Er2Ti2O7 (Fd-3m) by HSE06 → E_f -3.5 eV per atom
Sc3Se4 (Cmmm) by r²SCAN+rVV10 → E_f -2.0 eV per atom
monoclinic BiIn12Sb3O28 (C2/m, monoclinic) by HSE06 → magnetic moment per atom 0.0 μB per atom
orthorhombic Sc4SbS2 (Cmcm, orthorhombic), (131)-oriented surface by r²SCAN+rVV10 → γ_surf 1.2 J/m2
MgZn2O3 (Cmc21), (110) surface by r²SCAN → γ_surf 1.3 J/m2
beta-TaON (P2_1/c, monoclinic), neutral missing O atom, at the O-rich extreme by r²SCAN → formation enthalpy 5.9 eV
triclinic Ba8Ni7SnF32 (P1, triclinic) by r²SCAN+U → shear modulus G 27 GPa, Young's modulus 71 GPa
orthorhombic Nb4Au (Fmmm, orthorhombic) by r²SCAN → magnetic moment per atom 0.0 μB per atom